Simulation summary

Within PBEsol, CoNi (space group Pm-3m) is found to have an a-axis lattice constant of 2.769 angstrom, a D_calc of 9.197 g/cm3 and a mean nearest-neighbour (NN) spacing of 2.398 angstrom. AgZn2GaS4 (space group Ama2) was studied in r2SCAN, where its heat of formation equals -0.8 eV per atom. Within r2SCAN+rVV10, Ir2Cu2Ag2Ni (space group P1, #1) (P1-ordered, unlike-pair fraction 68%) (remark: doubtful: it includes the strain energy of another functional's geometry) is found to have a heat of formation of 0.3 eV per atom. Re2WS4Se2 (space group P-6m2, #187) was studied in r2SCAN+D3(BJ), where its heat of formation equals -0.5 eV per atom.